Computed values

Calculations on ordered Nb3In0.5Ga0.5 [Pm-3] (+2.4% uniaxial strain along [111], other dimensions held) with v2-sregTM (remark: doubtful: the cells may differ in a second way, such as a distortion that only some of them made, so their differences needn't come from the stated change) yield a mean density of states in a window of roughly ±0.2 eV centred on EF of 1.374 states/eV per atom.
With rev-vdW-DF2, we obtain for Zr3Se5Te [R3] a mean density of states in a window of roughly ±0.2 eV centred on EF of 0.089 states/eV per atom.
With r2SCAN meta-GGA, we obtain for Hf2CSe MAX phase (+1.6% biaxial strain in the (0001) plane) a mean density of states in a window of roughly ±0.2 eV centred on EF of 0.171 states/eV per atom, a strain-induced change in total energy of 8.565 meV per atom and an average in-plane stress (tensile positive) of 5.359 GPa.
With r2SCAN meta-GGA, we obtain for Cu3BiSe4 [P-43m] (on the lattice of Cu3BiS4) a mean density of states in a window of roughly ±0.2 eV centred on EF of 0.363 states/eV per atom.
With WC, we obtain for NbCo3Al2 [P4/mmm] a mean density of states in a window of roughly ±0.2 eV centred on EF of 0.520 states/eV per atom.
With HSE06 hybrid DFT, we obtain for TiNb5Al2 [P-4m2] a mean density of states in a window of roughly ±0.2 eV centred on EF of 1.065 states/eV per atom.
Calculations on YPd4Cu2Si [R-3m] with HSE06 hybrid DFT yield a mean density of states in a window of roughly ±0.2 eV centred on EF of 0.366 states/eV per atom.
Calculations on U2SbN2 [P-3m1] with OFR2 yield a mean density of states in a window of roughly ±0.2 eV centred on EF of 0.865 states/eV per atom, a spin polarization around the Fermi energy of 90.62 % and a maximum atom-resolved spin moment of 1.508 μB.
Calculations on γ-Nb4N3 [I4/mmm] (+6.75% shear strain between [001] and [100]) with DFT (PBEsol) yield a mean density of states in a window of roughly ±0.2 eV centred on EF of 0.373 states/eV per atom, a strain-induced change in total energy of 16.55 meV per atom and a shear stress σs of 6.867 GPa.
With LAK, we obtain for Nb2Se3 [P21/m] a mean density of states in a window of roughly ±0.2 eV centred on EF of 0.421 states/eV per atom.
With DFT (PBEsol), we obtain for Sc5HfMn4 [P4/mmm] a mean density of states in a window of roughly ±0.2 eV centred on EF of 1.509 states/eV per atom, a spin polarization around the Fermi energy of -61.17 %, a Voigt–Reuss–Hill shear modulus of 33.99 GPa, an E_VRH of 89.45 GPa, an elastic stiffness coefficient c11 of 116.0 GPa and an elastic stiffness coefficient c12 of 62.36 GPa.
Calculations on V3Ta2Al [P4/mmm] (on the lattice of V3W2Al) with r2SCAN meta-GGA yield a mean density of states in a window of roughly ±0.2 eV centred on EF of 0.907 states/eV per atom, a Voigt–Reuss–Hill shear modulus of 66.43 GPa, an E_VRH of 180.9 GPa, an elastic stiffness coefficient c11 of 304.0 GPa, an elastic stiffness coefficient c12 of 204.8 GPa and an elastic stiffness coefficient c13 of 155.9 GPa.
Calculations on LaZn4 [Cmcm] (+5.4% shear strain between [001] and [100]) with r2SCAN meta-GGA yield a mean density of states in a window of roughly ±0.2 eV centred on EF of 0.552 states/eV per atom, a strain-induced change in total energy of 9.391 meV per atom and a shear stress σs of 2.776 GPa.
With PBEsol+SOC, we obtain for BaRu3Cu2 [P6/mmm] a mean density of states in a window of roughly ±0.2 eV centred on EF of 1.193 states/eV per atom.
With DFT (PBEsol), we obtain for V4GaSi [P4/mmm] a mean density of states in a window of roughly ±0.2 eV centred on EF of 0.789 states/eV per atom.
Calculations on SrCuMnGe2 [I-4m2] (+3% uniaxial strain along [001]) with HSE06 hybrid DFT yield a mean density of states in a window of roughly ±0.2 eV centred on EF of 0.238 states/eV per atom, a spin polarization around the Fermi energy of 17.26 % and a maximum atom-resolved spin moment of 4.296 μB.
With MN12-SX, we obtain for W [Fd-3m] a mean density of states in a window of roughly ±0.2 eV centred on EF of 0.864 states/eV per atom.
With r2SCAN meta-GGA, we obtain for TaB [Cmcm] a mean density of states in a window of roughly ±0.2 eV centred on EF of 0.202 states/eV per atom and an average electron speed at the Fermi level of 6.761 10⁵ m/s.
Calculations on NiCu [P3m1] (at 2 GPa) with rSCAN yield a mean density of states in a window of roughly ±0.2 eV centred on EF of 0.954 states/eV per atom, an average electron speed at the Fermi level of 3.078 10⁵ m/s, a spin polarization around the Fermi energy of -66.68 % and a maximum atom-resolved spin moment of 0.652 μB.
Calculations on Ti2AlC MAX phase [P63/mmc] (-1% uniaxial strain along [0001]) with DFT (PBEsol) yield a mean density of states in a window of roughly ±0.2 eV centred on EF of 0.328 states/eV per atom, a strain-induced change in total energy of 1.121 meV per atom and a longitudinal stress in uniaxial tension (+) or compression (−) of -2.693 GPa.
With DFT-LDA, we obtain for Cs2NaNbOH5 [I4mm] (remark: doubtful: the average over energy may be far from the value at the Fermi level itself, and can even change the other way) a mean density of states in a window of roughly ±0.2 eV centred on EF of 0.493 states/eV per atom.
With DFT (PBEsol), we obtain for ScPt2Hg [P4/mmm] a mean density of states in a window of roughly ±0.2 eV centred on EF of 0.494 states/eV per atom, an average electron speed at the Fermi level of 4.935 10⁵ m/s, a ν (Hill average) of 0.373, an isotropic aggregate VP of 3.893 km/s, a S-wave velocity of the polycrystalline material of 1.754 km/s and an elastic Debye temperature θD of 229.2 K.
Calculations on Sr2ZrTaO6 [Fm-3m] (on the lattice of Ba2ZrTaO6) with DFT (PBEsol) yield a mean density of states in a window of roughly ±0.2 eV centred on EF of 0.201 states/eV per atom, a Voigt–Reuss–Hill shear modulus of 74.71 GPa, an E_VRH of 192.5 GPa, an elastic stiffness coefficient c11 of 315.5 GPa, an elastic stiffness coefficient c12 of 69.31 GPa and an elastic stiffness coefficient c44 of 52.84 GPa.
Calculations on Co2NiAl [P4/mmm] with DFT (PBEsol) yield a mean density of states in a window of roughly ±0.2 eV centred on EF of 1.220 states/eV per atom, an average electron speed at the Fermi level of 1.826 10⁵ m/s, a spin polarization around the Fermi energy of -73.06 % and a maximum atom-resolved spin moment of 1.333 μB.
With DFT (PBEsol), we obtain for YGe3 [Cmcm] (at 2 GPa) a mean density of states in a window of roughly ±0.2 eV centred on EF of 0.310 states/eV per atom, a Voigt–Reuss–Hill shear modulus of 61.00 GPa, an E_VRH of 149.8 GPa, a ν (Hill average) of 0.228, an isotropic aggregate VP of 5.154 km/s and a S-wave velocity of the polycrystalline material of 3.060 km/s.
With r2SCAN meta-GGA, we obtain for RuFeCo4 [Pmmm] (on the lattice of RuFeIr4) a mean density of states in a window of roughly ±0.2 eV centred on EF of 0.934 states/eV per atom, a spin polarization around the Fermi energy of -45.89 % and a maximum atom-resolved spin moment of 3.109 μB.
With LDA (VWN), we obtain for Fe6GaCd [P4/mmm] a mean density of states in a window of roughly ±0.2 eV centred on EF of 0.743 states/eV per atom, a spin polarization around the Fermi energy of -48.45 % and a maximum atom-resolved spin moment of 2.524 μB.
With optB88-vdW+SOC, we obtain for L12 Fe3Ga (+2% uniaxial strain along [110]) a mean density of states in a window of roughly ±0.2 eV centred on EF of 0.547 states/eV per atom, a maximum atom-resolved spin moment of 2.358 μB and a maximum absolute local orbital moment of 0.062 μB. When unstrained Fe3Ga (Fm-3m) is measured, the ordered moment is 1.5 μB (for Fe, 298 K, site A).
With vdW-DF-C09, we obtain for HgPb2Sn2Te5 [R3m] a mean density of states in a window of roughly ±0.2 eV centred on EF of 0.117 states/eV per atom.
Calculations on AgCu2GaTe4 [I-42m] (+2% biaxial strain in the (001) plane) with rMS-RPBEl yield a mean density of states in a window of roughly ±0.2 eV centred on EF of 0.587 states/eV per atom.
Calculations on cuprous selenide [Cmcm] with r2SCAN meta-GGA yield a mean density of states in a window of roughly ±0.2 eV centred on EF of 0.038 states/eV per atom, a Voigt–Reuss–Hill shear modulus of 20.24 GPa, an E_VRH of 53.30 GPa, a ν (Hill average) of 0.317, an isotropic aggregate VP of 3.434 km/s and a S-wave velocity of the polycrystalline material of 1.779 km/s.
Calculations on LaLuCu2Ni2 [P-3m1] (on the lattice of LaScCu2Ni2) with r2SCAN meta-GGA yield a mean density of states in a window of roughly ±0.2 eV centred on EF of 0.575 states/eV per atom.